First-principles data

crystal	space group	functional	largest spin moment on one atom [μB]
BaCo2B2O6	I4/mcm	PBE+U	2.710